crystal; case; theory; mean Z*_⊥(Ga), perpendicular to c [e]; mean Z*_zz of Ga (z ∥ c) [e]; mean Z*_⊥(La), perpendicular to c [e]; mean Z*_zz of La (z ∥ c) [e]; mean Z*_⊥(Sc), perpendicular to c [e]; mean Z*_zz of Sc (z ∥ c) [e]
wurtzite Ga₀.₇₅Sc₀.₂₅N containing 12.5 at.% lanthanum relative to total cations; unstressed, disorder represented by a single Ga₃₀Sc₁₂La₆N₄₈ quasirandom cell; r2SCAN+rVV10; 2.73; 2.83; 3.81; 4.04; 3.11; 3.40